Calculated properties

formula, space group, case, method, result
BaSrMn2O6, P-6m2, 1 + 1 superlattice, MACE-MPA-0 (machine-learned potential), largest normal-mode wavenumber at the simulation cell's Brillouin-zone center 650.0 cm^-1
Au3CuSb4, P2/m, -, DFT-r2SCAN, heat of formation 0.01 eV atom⁻¹